Calculated properties

[r2SCAN+rVV10 shifted to the HSE06 gap] K₂As₂P [Fmmm, No. 69]: static index of refraction (electronic only) = 2.75, electronic dielectric constant = 7.58, real part of the complex refractive index at 589 nm = 2.01, zero-frequency electronic birefringence Δn(0) = 0.960, birefringence value (Δn) at λ = 589 nm = 0.718, absorption threshold for vertical transitions at α = 1 μm⁻¹ = 1.21 eV
[r2SCAN shifted to the HSE06 gap] AgAuAl₂O₄ [P6̄m2, No. 187]: static index of refraction (electronic only) = 2.47, electronic dielectric constant = 6.08, real part of the complex refractive index at 589 nm = 2.71, zero-frequency electronic birefringence Δn(0) = 0.320, birefringence value (Δn) at λ = 589 nm = 0.532, absorption threshold for vertical transitions at α = 1 μm⁻¹ = 2.71 eV
[r2SCAN+U shifted to the HSE06 gap] RbNa2MoF6 [Pnnm]: static index of refraction (electronic only) = 1.47, electronic dielectric constant = 2.16, real part of the complex refractive index at 589 nm = 1.48, zero-frequency electronic birefringence Δn(0) = 0.011, birefringence value (Δn) at λ = 589 nm = 0.012, Abbe's number = 64
[r2SCAN shifted to the HSE06 gap] K7CaGd2B15O30 [R32]: static index of refraction (electronic only) = 1.54, electronic dielectric constant = 2.36, real part of the complex refractive index at 589 nm = 1.55, zero-frequency electronic birefringence Δn(0) = 0.004, birefringence value (Δn) at λ = 589 nm = 0.004, Abbe's number = 68